Computed values

formula & functional & band offset VBM(film) − VBM(substrate) [eV] & band offset CBM(film) − CBM(substrate) [eV] \\
\hline
P-3m1 SrZn2As2(10-11) on P4mm BaTiO3(100) & r²SCAN+rVV10 with HSE06 band edges & 3.29 & 1.09 \\
rhombohedral BaSnF₆(10-10)/tetragonal SrMoO₄(001) interface & r²SCAN+rVV10 with HSE06 band edges & -2.55 & 0.0165 \\